Computed values

Crystal & Symmetry & Case & Functional & Surface formation energy [J m-2] \\
\hline
orthorhombic Ta$_{2}$O$_{5}$ (tantalum pentoxide) & Cmmm & (010) slab, t$_{film}$ = 19.5 Å & r2SCAN+D3(BJ)-ATM & 0.91 \\
(11$\bar{2}$0) rhombohedral NiPt$_{2}$CoSi$_{2}$ surface & R3m & t$_{film}$ = 3.9 Å & PBE & 1.72 \\